DFT results

## surface reaction Rh(MeNC(Me)NMe)(CO)2(a) → Rh(CH3NC(CH3)NCH2)(CO)2(a) + H(a) on Rh(111) with a preadsorbed NH density of 5.7 nm⁻², 1.57 nm² cell, Me-amd: N,N'-dimethylacetamidinate
optB88-vdW//rev-vdW-DF2 results
remark: the same calculation in rev-vdW-DF2 missed its lab check on clean surfaces' barriers
transition-state energy relative to the adsorbed reactant: 0.88 eV
transition-state energy relative to the gas-phase reactant: -1.52 eV
ΔΔE_TS (covered − clean, each vs. gas phase): 1.28 eV

## surface reaction Ru(acac)2(CO)2* -> Ru(acac)(CO)2* + acac* on the (10-15) surface of Ru precovered with 8.9 H per nm², 1.69 nm² cell, acac: acetylacetonate
rev-vdW-DF2 results
remark: this method missed its lab check on clean surfaces' barriers; the barrier may be too high, as the path starts above the reactants' lowest state; DFT didn't follow the whole path
transition-state energy relative to the adsorbed reactant: 0.57 eV

## breakdown of CCCH2CH2CH(O)CO already adsorbed on iridium (100) into CCCH2CH2CHO* and CO*
RPBE//rev-vdW-DF2 results
transition-state energy relative to the adsorbed reactant: 0.53 eV